Calculated properties

Formula; Symmetry; Case; Method; Remark; Result; experiment
RbSc(SeO3)2; #148; -; r2SCAN meta-GGA; -; net magnetization 0.00 μB per atom; -
β-LiAl; Fd-3m; -; r2SCAN meta-GGA; -; "G-modulus 40 GPa; Young's modulus of elasticity 94 GPa"; -
HfCuSn intermetallic; #186; -; r2SCAN meta-GGA; -; "G-modulus 66 GPa; Young's modulus of elasticity 167 GPa"; -
thallium copper selenide TlCu4Se3; #123; -; r2SCAN meta-GGA; -; compression modulus 51 GPa; -
lanthanum iridium oxide La3Ir2O; #15; -; r2SCAN meta-GGA; -; "mass per unit volume 9.51 g/cc; E_hull (compound itself excluded from the hull) 104 meV per atom; atomization energy per atom 6.29 eV/atom; DOS at EF 0.42 per eV per atom"; -
scandium hafnium silicide ScHfSi2; #38; -; r2SCAN meta-GGA; -; "G-modulus 87 GPa; Young's modulus of elasticity 213 GPa"; -
Sc3Fe intermetallic; #63; -; r2SCAN, for the best-conducting or the mean polarisation; above a zero of ε1 at 0.17 eV that is too damped to count; lowest plasmon energy (best-conducting or mean polarization) 13.31 eV; -
TaZn3 intermetallic; #221; -; G₀W₀@r2SCAN; -; "inelastic lifetime τ of 2 eV electrons in the G0W0 approximation 11.8 fs; single-shot GW inelastic MFP of excited electrons at 2 eV 5.8 nm; single-shot GW inelastic MFP of excited electrons at 5 eV 1.5 nm; hot-hole lifetime at 2 eV (G0W0) 4.4 fs; G0W0 hole inelastic mean free path at 2 eV 3.2 nm"; -
Co4ZnSi3; R3; -; r2SCAN, from the Fermi surface; -; ⟨ωp⟩ 1.43 eV; -
indium vanadium oxide In2VO5; #33; -; r2SCAN+U; -; "G-modulus 82 GPa; Young's modulus of elasticity 213 GPa"; -
spinel CaFe2O4; -; -; r2SCAN+U; -; "max. atomic moment 4.02 μB; spontaneous magnetization 0.00 T; energy change from FM to the most stable non-FM ordering -17 meV per magnetic atom"; CaFe2O4 (Pnma): ordered moment = 4 μB (for Fe, 4.2 K)
CoGeS; P21/c; -; r2SCAN meta-GGA; -; average volume per atom 14.3 Å^3/atom; -
FeCo4Al5 intermetallic; #123; -; r2SCAN meta-GGA; -; compression modulus 165 GPa; -
copper cobalt oxide Cu2CoO4; #227; -; r2SCAN+U; -; average volume per atom 10.1 Å^3/atom; -
calcium zirconium oxide Ca3Zr2O7; #139; gap: HSE06, wavelength: 190, period: 100, width: 30, height: 150; r2SCAN with the gap of HSE06, with independent particles; -; "thin-film refractive index (n) at λ = 190 nm 2.78; optical constant k of the film at 190 nm 0.55"; -
scandium copper germanide ScCuGe; #189; -; r2SCAN meta-GGA; -; "bandwidth of hyperbolic dispersion 0.00 eV; metric chroma (C*) 2; CIE 1976 lightness (L*) 75; a* value 0.00; CIELAB b* 2; minimum principal-axis plasma energy ħω_p,min 1.46 eV"; -